Simulation summary

When diffusion of interstitial hafnium in ZrSiO4 in I41/amd, No. 141 (path: the lowest for long-range travel along one line, charge +4) is calculated with r2SCAN (remark: a rival form or path lies close; it may have changed its form; not checked against measurements), the hopping barrier for (001) biaxial strain of +2% is 0.376 eV.

We ran RPBE//rev-vdW-DF2 on the reaction HI* → H* + I* on Ru(0001) precovered with 5.9 C2H5 per nm² (1.02 nm² cell) (remark: not checked against measurements) and found that its ΔE_r (each adsorbed species calculated separately) is -1.52 eV.

We ran r2SCAN on a substitutional nitrogen impurity at the oxygen site paired with a substitutional nitrogen impurity at the oxygen site in rhombohedral perovskite LaAlO3 (charge +1, C1 symmetry, atom: the other of the defect's two N, with 1 N, 1 Al and 2 La as neighbours) and found that its single-atom spring constant k_max along the stiffest direction with all other atoms clamped is 29.2 eV/Å², its middle eigenvalue of the on-site force-constant matrix with all other atoms held fixed is 18.2 eV/Å² and its on-site force constant along the softest direction (all other atoms fixed) is 13.3 eV/Å².

When a substitutional titanium impurity at the gallium site paired with a substitutional zinc impurity at the gallium site in beta-Ga2O3 in C2/m, No. 12 (charge +1, spin 1/2, on the Ga site with 4 O at a mean 1.84 Å and the Ga site with 6 O at a mean 2.00 Å, about C1 symmetry, nucleus: Ga with 6 O at 1.93 to 2.07 Å, 2.04 Å from the atom with the most spin) is calculated with PBEsol on HSE06 geometries (remark: the isotropic part lacks core polarization), the Fermi contact term for ⁶⁹Ga is -42.3 MHz and the ⁶⁹Ga anisotropic hyperfine parameter b (A∥ = a + 2b) is -0.18 MHz.

We ran RPBE//r²SCAN+rVV10 on the reaction HCl(g) → Cl* + H* (dissociative adsorption) at the two atoms of one dimer (bare As and bare As) on clean InAs(001)-(2×4)β2 (upper dimer, 2.96 nm² supercell) (remark: r2SCAN+rVV10 missed its lab check on barriers) and found that its energy barrier measured from the adsorbed state is 0.96 eV, its relative energy of the transition state (zero = separated reactants) is 0.99 eV and its reverse activation energy is 0.29 eV.

When the reaction SiH2I2 → SiH2I* + I* (dissociative adsorption) on bare Si(100), with buckled dimers (p(2×2)) (1.18 nm² cell) is calculated with r²SCAN+rVV10 (remark: this method missed its lab check on barriers; no saddle was found; the barrier from the intact adsorbed state is unknown), the forward barrier relative to the initial state of the path is 0.00 eV.

When the reaction of adsorbed NH3 with adsorbed O to give adsorbed NH2 and adsorbed OH on Rh(111) pre-covered with 9.9 O atoms per nm² (1.01 nm² surface supercell) is calculated with RPBE//rev-vdW-DF2 (remark: the layer rearranges into a higher form than its reference, and a lower one may exist; the search may have missed a lower arrangement of the layer), the E_act vs. separately adsorbed reactants is 1.49 eV.

We ran ωB97M-V//r²SCAN+rVV10 on CF2/hydroxylated MgO(111) with 13.1 bridging OH nm⁻² (undissociated, 1.09 molecules/nm²) (remark: not checked against measurements; at best metastable, as a reacted form is lower in r2SCAN+rVV10) and found that its E_ad (negative values indicate attraction to the surface) is -0.59 eV.